Q: What does r²SCAN ΔSCF on r²SCAN+rVV10 geometries give for an S atom (in F3S, which has no bond to the surface; bonded to 3 F) of reacted SF6 (split into F3S (with no bond to the surface) and 3 × F (on Cu)) on uncovered (111) face of copper (1.14 nm⁻² coverage) (remark: not checked against measurements; other products may be lower)?
A: The initial-state part of the S 2p3/2 shift (relative to S bonded to 6 F in gaseous SF6, after adding the adsorbate-free surface's work function) is -2.76 eV.